First-principles data

Within PBEsol, aluminum on titanium's site in a stack of monoclinic HfO<sub>2</sub>(010) sandwiched between TiN(001) electrodes with 3.7 more oxygen atoms per nm² (interface 1, electrode-side interfacial plane, coordination 5 N + 1 O, 9.4×10^13 cm^-2) (remark: one site in one model; not checked against measurements) is found to have a ΔE<sub>f</sub> at the electrode E<sub>F</sub>, fcc Al and hcp Ti as chemical-potential references of 1.55 eV.
Al replacing Ta in the TaN(001) / a-HfO<sub>2</sub> / TaN(001) stack with 4.8 O atoms per nm² in excess (interface 1, electrode-side interfacial plane, coordination 5 N + 1 O, 8.0×10^13 cm^-2) was studied in LAK (remark: one site in one model; not checked against measurements), where its formation energy at the electrode's Fermi level (against fcc Al and bcc Ta) equals -0.53 eV.
Y on Al's site in a stack of amorphous Al2O3 between TiN(001) electrodes with 5.2 more O per nm² (3.6 Å from the electrode's outer plane at interface 1, in the amorphous Al2O3, at a site bonded to 1 N + 5 O, 8.6×10¹³ per cm²) was studied in LAK (remark: one site in one model; the defect moves or rebonds away from this site; includes a wider rearrangement of the stack; not checked against measurements), where its formation energy at the electrode's Fermi level (against hcp Y and fcc Al) equals -2.54 eV.
Within HSE06, interstitial O in a stack of monoclinic HfO2(010) between W(110) electrodes with 5.6 more O per nm² (d = 1.5 Å from the electrode's outermost plane, interface 1, 9.4×10¹³ cm^-2) (remark: one site in one model; not checked against measurements) is found to have a defect formation energy for electrons exchanged with the electrode Fermi level, with respect to O<sub>2</sub> molecules of -3.79 eV.
Within HSE06, an O vacancy in a stack of amorphous Al2O3 between Ru(0001) electrodes (2.2 Å from the electrode's outer plane at interface 2, at a site bonded to 2 Al + 1 Ru, 10.5×10¹³ per cm²) (remark: one site in one model; run without spin; not checked against measurements) is found to have a defect formation energy for electrons exchanged with the electrode Fermi level, with respect to O<sub>2</sub> molecules of 3.87 eV, an E<sub>scav</sub>(O), this site → interstitial in the electrode interior (negative = exothermic) of 4.96 eV and an O transfer energy from this site to the nearer interface (negative = favourable) of 0.88 eV.
Within PBEsol, F_O in the Pt(111)–m-HfO<sub>2</sub>(010)–Pt(111) capacitor stack (interface #1, 2.4 Å from the electrode's outermost atomic layer, first shell of 2 Hf and 1 Pt, 9.4×10¹³/cm²) (remark: one site in one model; not checked against measurements) is found to have an E<sub>form</sub> (E<sub>F</sub> = electrode Fermi level, μ referenced to molecular F<sub>2</sub> and O<sub>2</sub>) of -0.94 eV.
nitrogen on carbon's site in a stack of monoclinic HfO<sub>2</sub>(001) sandwiched between Ti<sub>3</sub>AlC(001) electrodes (depth in electrode 2.1 Å (from interface 1), coordination 6 Ti, sheet density 7.5×10¹³ cm⁻²) was studied in LAK (remark: one site in one model; not checked against measurements), where its formation energy at the electrode's Fermi level (against N2 molecules and graphite) equals -1.96 eV.
an O vacancy in a stack of orthorhombic Hf0.5Zr0.5O2 between TiN(111) electrodes with 5.6 more O per nm² (3.8 Å from the electrode's outer plane at interface 2, in the orthorhombic Hf0.5Zr0.5O2, at a site bonded to 1 Hf + 2 Zr, 6.3×10¹³ per cm²) was studied in HSE06 (remark: one site in one model; includes a false magnetism of the electrode; not checked against measurements), where its defect formation energy for electrons exchanged with the electrode Fermi level, with respect to O<sub>2</sub> molecules equals 5.90 eV, its E<sub>scav</sub>(O), this site → interstitial in the electrode interior (negative = exothermic) equals 6.98 eV, its energy cost of moving oxygen from this site into an existing nitrogen vacancy in the electrode (negative when favourable) equals 1.45 eV and its O transfer energy from this site to the nearer interface (negative = favourable) equals 2.05 eV.
a Ta vacancy in a stack of monoclinic HfO2(001) between TaC(001) electrodes (in the electrode's outer plane at interface 1, at a site bonded to 5 C + 1 O, 7.5×10¹³ per cm²) was studied in r2SCAN (remark: one site in one model; not checked against measurements), where its formation energy at the electrode's Fermi level (against bcc Ta) equals 3.81 eV.
Within r2SCAN, silicon substituted for ruthenium in a stack of amorphous SiO<sub>2</sub> sandwiched between Ru(0001) electrodes with 1.1 extra oxygen atoms per square nanometer (interface 1, electrode-side interfacial plane, coordination 1 O + 9 Ru, 10.5×10^13 cm^-2) (remark: one site in one model; not checked against measurements) is found to have a formation energy with electrons exchanged at the electrode Fermi level and atoms exchanged with silicon and hcp ruthenium of -1.27 eV.
an N vacancy in a TiN(001)/amorphous ZrO<sub>2</sub>/TiN(001) stack with 5.2 more O per nm² (electrode surface layer at interface 1, local coordination 5×Ti, areal concentration 8.6×10¹³ cm⁻²) was studied in PBEsol (remark: one site in one model; the defect moves or rebonds away from this site; includes another atom's leaving its site; includes a wider rearrangement of the stack; not checked against measurements), where its defect formation energy for electrons exchanged with the electrode Fermi level, with respect to N<sub>2</sub> molecules equals -1.10 eV.
H-for-O substitution in the Mo(110)/a-Al<sub>2</sub>O<sub>3</sub>/Mo(110) stack (excess O: 6.2 nm⁻²) (in amorphous Al<sub>2</sub>O<sub>3</sub>, 9.1 Å from the outermost electrode layer at interface 1, site with 3 Al nearest neighbours, areal density 8.9×10¹³ cm⁻²) was studied in HSE06 (remark: one site in one model; includes a wider rearrangement of the stack; a lone defect's would differ; not checked against measurements), where its E<sub>form</sub> (E<sub>F</sub> = electrode Fermi level, μ referenced to molecular H<sub>2</sub> and O<sub>2</sub>) equals 5.93 eV.
an O vacancy in a stack of amorphous HfO2 and amorphous SiO2 between TiN(001) electrodes with 1.7 more O per nm² (4.5 Å from the electrode's outer plane at interface 1 (with the amorphous HfO2), in the amorphous HfO2, at a site bonded to 3 Hf, 8.6×10¹³ per cm²) was studied in HSE06 (remark: one site in one model; only metastable here; not checked against measurements), where its defect formation energy for electrons exchanged with the electrode Fermi level, with respect to O<sub>2</sub> molecules equals 6.61 eV, its E<sub>scav</sub>(O), this site → interstitial in the electrode interior (negative = exothermic) equals 8.24 eV, its energy cost of moving oxygen from this site into an existing nitrogen vacancy in the electrode (negative when favourable) equals 2.63 eV and its O transfer energy from this site to the nearer interface (negative = favourable) equals 2.10 eV.
Within r2SCAN, V_O in a monoclinic-HfO<sub>2</sub>(010) stack between Mo(110) electrodes (in m-HfO<sub>2</sub>, 4.4 Å from the outermost atomic plane of the electrode at interface 1, coordinated by 3 Hf, 9.4×10¹³ cm⁻²) (remark: one site in one model; includes a wider rearrangement of the stack; not checked against measurements) is found to have a defect formation energy for electrons exchanged with the electrode Fermi level, with respect to O<sub>2</sub> molecules of 6.49 eV, an E<sub>scav</sub>(O), this site → interstitial in the electrode interior (negative = exothermic) of 5.71 eV and an O transfer energy from this site to the nearer interface (negative = favourable) of 1.80 eV.
Within HSE06, an O vacancy in a stack of orthorhombic Hf0.5Zr0.5O2 between W(001) electrodes with 6.0 more O per nm² (3.9 Å from the electrode's outer plane at interface 2, in the orthorhombic Hf0.5Zr0.5O2, at a site bonded to 2 Hf + 1 Zr, 7.5×10¹³ per cm²) (remark: one site in one model; includes a wider rearrangement of the stack; not checked against measurements) is found to have a defect formation energy for electrons exchanged with the electrode Fermi level, with respect to O<sub>2</sub> molecules of 3.99 eV, an E<sub>scav</sub>(O), this site → interstitial in the electrode interior (negative = exothermic) of 4.28 eV and an O transfer energy from this site to the nearer interface (negative = favourable) of 0.94 eV.
Within PBEsol, interstitial H in a metal/insulator/metal stack of amorphous Al<sub>2</sub>O<sub>3</sub> between W(110) electrodes, with 6.2 more O per nm² (d = 1.2 Å from the electrode's outermost plane, interface 1, 8.8×10¹³ cm^-2) (remark: one site in one model; not checked against measurements) is found to have a defect formation energy for electrons exchanged with the electrode Fermi level, with respect to H<sub>2</sub> molecules of -0.68 eV.
Within LAK, Al replacing Ta in the TaN(001) / a-Al<sub>2</sub>O<sub>3</sub> / TaN(001) stack with 4.8 O atoms per nm² in excess (interface 1, electrode-side interfacial plane, coordination 5 N + 1 O, 8.0×10^13 cm^-2) (remark: one site in one model; not checked against measurements) is found to have a formation energy at the electrode's Fermi level (against fcc Al and bcc Ta) of -0.80 eV.
Within LAK, Al replacing Si in the TaN(001) / a-SiO<sub>2</sub> / TaN(001) stack with 4.0 O atoms per nm² in excess (at interface 1, 2.4 Å from the electrode's outer plane, bonded to 4 O, 8.0×10¹³ per cm²) (remark: one site in one model; the defect moves or rebonds away from this site; includes another atom's leaving its site; not checked against measurements) is found to have a formation energy at the electrode's Fermi level (against fcc Al and Si) of -1.25 eV.
interstitial C in a metal/insulator/metal stack of amorphous SiO<sub>2</sub> between Mo(110) electrodes, with 1.8 more O per nm² (at an areal concentration of 8.9 × 10¹³ cm⁻² in the electrode's outer atomic plane at interface 1) was studied in r2SCAN (remark: one site in one model; includes a wider rearrangement of the stack; not checked against measurements), where its formation energy at the electrode's Fermi level (against graphite) equals -0.39 eV.